BaGe2S5 (Fd-3m) | r2SCAN+rVV10 | electrons per atom (filled shells, Ba 5p) 6.0 | band centre from the valence band top (filled shells, Ba 5p) -12.00 eV | electrons per atom (filled shells, Ge 4s) 1.2 | band centre from the valence band top (filled shells, Ge 4s) -9.94 eV | electrons per atom (filled shells, Ge 4p) 2.2 | electrons per atom (filled shells, S 3p) 4.7
tetragonal Cs2AgF4 | r²SCAN | elastic constant (C11) 58.9 GPa | elastic constant (C12) 23.4 GPa | elastic constant (C13) 23.3 GPa | elastic constant (C33) 61.7 GPa | elastic constant (C44) 7.6 GPa | elastic constant (C66) 14.0 GPa